Calculated properties

We ran r2SCAN+rVV10 on P63/mmc V2GaC(0001) on R-3c AlF3(01-12) and found that its shortest distance across the interface is 2.05 Å and its dipole-induced potential shift at the interface is -1.21 eV.
We ran r2SCAN+rVV10 on MoP2(010) on ZrGeO4(001) (remark: this method failed a lab check: work of separation) and found that its separation work is 0.34 J/m².
When NbB2(0001) on Sr3P4(100) is calculated with r2SCAN+rVV10, the shortest distance across the interface is 2.40 Å and the dipole-induced potential shift at the interface is 0.68 eV.
We ran HSE06 + SOC on Ga0.6875In0.3125Sb/InSb0.5625P0.4375 grown on Ga0.6875In0.3125Sb(001) and found that its conduction band offset E_c(InSb0.5625P0.4375) − E_c(Ga0.6875In0.3125Sb) is -0.209 eV, its valence band offset E_v(Ga0.6875In0.3125Sb) − E_v(InSb0.5625P0.4375) is 0.297 eV, its theoretical bandgap of Ga0.6875In0.3125Sb is 0.282 eV and its theoretical bandgap of InSb0.5625P0.4375 is 0.370 eV.
When cubic ZrO2(111) on AlN(0001)A is calculated with r2SCAN+rVV10, the separation work is 3.11 J/m², the shortest distance across the interface is 1.71 Å and the dipole-induced potential shift at the interface is -1.20 eV.
We ran HSE06 + SOC on MgSe/CdS on CdS(110) and found that its conduction band offset E_c(CdS) − E_c(MgSe) is -1.218 eV, its valence band offset E_v(MgSe) − E_v(CdS) is -0.208 eV, its theoretical bandgap of MgSe is 3.536 eV and its theoretical bandgap of CdS is 2.109 eV.
When Zn0.9375Mg0.0625O/Mg0.25Cd0.125Zn0.625O grown on ZnO(0001) is calculated with HSE06 + SOC, the conduction band offset E_c(Mg0.25Cd0.125Zn0.625O) − E_c(Zn0.9375Mg0.0625O) is -0.084 eV, the theoretical bandgap of Zn0.9375Mg0.0625O is 2.606 eV and the theoretical bandgap of Mg0.25Cd0.125Zn0.625O is 2.680 eV.
When a crystalline NbTa electrode on amorphous ZrO2 is calculated with DFT (r2SCAN) (remark: a learned potential made the glass), the work function of the separated electrode is 3.854 eV and the work per unit area to separate the interface without relaxation is 3.398 J/m².
We ran HSE06 + SOC on In0.0625Al0.625Ga0.3125N/GaN grown on ZnO(0001) (remark: this method failed a lab check: barrier for holes) and found that its valence band offset E_v(In0.0625Al0.625Ga0.3125N) − E_v(GaN) is -0.381 eV.
When P4/mbm Nb3Si2(110) on F-43m GaAs(110) is calculated with r2SCAN+rVV10 (remark: this method failed a lab check: work of separation), the separation work is 2.57 J/m².
We ran r2SCAN+rVV10 on P63/mmc Cd(10-11) on F-43m CdS(110) and found that its shortest distance across the interface is 2.64 Å and its dipole-induced potential shift at the interface is -0.72 eV.
We ran a dielectric-dependent hybrid + SOC on LaSc0.25Al0.75O3/LaSc0.5Al0.5O3 grown on LaSc0.5Al0.5O3(001) (remark: this method failed a lab check: barrier for electrons) and found that its conduction band offset E_c(LaSc0.5Al0.5O3) − E_c(LaSc0.25Al0.75O3) is 0.258 eV.
We ran r2SCAN+rVV10 on Au(111) on CuAlSe2(103) and found that its shortest distance across the interface is 2.47 Å and its dipole-induced potential shift at the interface is -0.29 eV.
When Ti5Al2C3(0001) on IrO2(101) is calculated with r2SCAN+rVV10, the separation work is 6.13 J/m², the shortest distance across the interface is 1.92 Å and the Φ(Ti5Al2C3) − Φ(IrO2) is -0.57 eV.
We ran r2SCAN+rVV10 on monoclinic MoTe2(001) on SiGe(110) and found that its shortest distance across the interface is 2.65 Å and its dipole-induced potential shift at the interface is -0.15 eV.
When the PbSe(100)/ZnTe(100) heterointerface, coincidence cell 2 is calculated with r2SCAN+rVV10 with HSE06 band edges (remark: this method missed its lab check), the valence band offset E_v(PbSe) − E_v(ZnTe) is 0.00 eV and the conduction band offset E_c(PbSe) − E_c(ZnTe) is -1.73 eV.
When I4/mmm Ca4Bi2O(001) on P63mc ZnO(10-10) is calculated with r2SCAN+rVV10, the separation work is 1.14 J/m², the shortest distance across the interface is 2.22 Å and the dipole-induced potential shift at the interface is -0.44 eV.
We ran HSE06 + SOC on In0.125Ga0.875P0.9375Sb0.0625/Ga0.625In0.375P grown on AlAs0.4375P0.5625(001) and found that its conduction band offset E_c(Ga0.625In0.375P) − E_c(In0.125Ga0.875P0.9375Sb0.0625) is 0.005 eV, its valence band offset E_v(In0.125Ga0.875P0.9375Sb0.0625) − E_v(Ga0.625In0.375P) is 0.156 eV, its theoretical bandgap of In0.125Ga0.875P0.9375Sb0.0625 is 1.934 eV and its theoretical bandgap of Ga0.625In0.375P is 2.095 eV.
We ran DFT (r2SCAN) on the ZnTe(001)–ScPt3 interface and found that its specific interfacial energy is 0.93 J/m².
When TaIr3 on GaAs(001) is calculated with DFT (r2SCAN), the specific interfacial energy is 1.12 J/m².
We ran DFT (r2SCAN) on the 6H-SiC(0001)–VNi2Ga interface and found that its specific interfacial energy is 1.52 J/m².
When MgO(100) on TiN(100) is calculated with r2SCAN+rVV10 (remark: this method missed its lab check), the out-of-plane static ε_r of the film is 9.83.
We ran r2SCAN+rVV10 on the ZnSiAs2(110)/CuBr(110) heterointerface (remark: this method missed its lab check) and found that its valence band offset E_v(ZnSiAs2) − E_v(CuBr) is -0.24 eV and its conduction band offset E_c(ZnSiAs2) − E_c(CuBr) is 0.22 eV.
We ran r2SCAN+rVV10 on HgCdO2(11-1) on InTaO4(11-1) and found that its separation work is 1.51 J/m², its shortest distance across the interface is 2.09 Å and its dipole-induced potential shift at the interface is -1.52 eV.
We ran HSE06 + SOC on Ge0.90625Si0.09375/GaP0.375As0.625 grown on Ge(110) (remark: this method failed a lab check: barrier for electrons) and found that its conduction band offset E_c(GaP0.375As0.625) − E_c(Ge0.90625Si0.09375) is 0.155 eV.
When Cs2SnCl6(111) on Sb2Te3(0001) is calculated with r2SCAN+rVV10, the separation work is 0.19 J/m², the shortest distance across the interface is 3.79 Å and the dipole-induced potential shift at the interface is -0.23 eV.
We ran DFT (r2SCAN) on an AgNb electrode on amorphous Al2O3 (remark: a learned potential made the glass) and found that its work function of the separated electrode is 3.930 eV and its work per unit area to separate the interface without relaxation is 0.626 J/m².
We ran r2SCAN+rVV10 on tetragonal PbTiO3(100) on BiI3(01-12) and found that its separation work is 0.32 J/m², its shortest distance across the interface is 2.75 Å and its dipole-induced potential shift at the interface is -0.27 eV.
When Ca2SiO4(010) on Rh2O3(100) is calculated with r2SCAN+rVV10, the separation work is 1.70 J/m², the shortest distance across the interface is 2.02 Å and the dipole-induced potential shift at the interface is -1.24 eV.
When CsCl(100) on Y2SiO5(10-1) is calculated with r2SCAN+rVV10, the separation work is 0.74 J/m², the shortest distance across the interface is 2.66 Å and the dipole-induced potential shift at the interface is 0.67 eV.
We ran r2SCAN+rVV10 with HSE06 band edges on P21/m HfSe3(001) on I-42m Ag2BaGeS4(110) and found that its valence band offset E_v(HfSe3) − E_v(Ag2BaGeS4) is 0.14 eV and its conduction band offset E_c(HfSe3) − E_c(Ag2BaGeS4) is -0.65 eV.
We ran DFT (r2SCAN) on the β-Ga2O3(100)–Ti4P3 interface and found that its specific interfacial energy is -1.79 J/m².